| compound | space group | theory | remark | result |
|---|---|---|---|---|
| cubic Th3 Y1 | #221 | r2SCAN | doubtful | energy of mixing from Th and Y in the Fm-3m structure 34.24 meV/atom; Poisson's ratio (Hill average) 0.224; transverse speed of sound in a polycrystal 1.850 km/s; elastic Debye temperature 191.4 K |
| tetragonal Th1 Y1 | #123 | LDA | doubtful: it includes the strain energy of another functional's geometry | energy of mixing from Th and Y in the Fm-3m structure 31.27 meV/atom |